Calculations on the v_Al-Si_Al complex in AlN (overall spin moment 1 μB when the defect charge is -1, 0 μB when it is -2, metastable arrangement when it is -1) with r²SCAN (remark: this method missed its lab check) yield a transition level above valence band (-1/-2) of 1.92 eV and a transition level below conduction band (-1/-2) of 2.98 eV.
With HSE, we obtain for the La_Hf-C_O complex in ferroelectric orthorhombic HfO₂ (most stable geometry for each charge state) (remark: not checked against measurements) a transition level above valence band (+1/0) of 3.23 eV, a pressure coefficient of the transition level's height above the valence band (+1/0) of 0 meV/GPa and a pressure coefficient of the transition level's depth below the conduction band (+1/0) of 9 meV/GPa.
Calculations on Hf on Al's site next to interstitial H in α-Al2O3 [R-3c] (net spin 0 μB at charge +2 and 1 μB at charge +1, in a metastable form at charge +2) with HISS (remark: one charge is never the lowest (negative U); the pair isn't bound at some charges; this method missed its lab check) yield a transition level above valence band (+2/+1) of 5.79 eV and a transition level below conduction band (+2/+1) of 3.65 eV.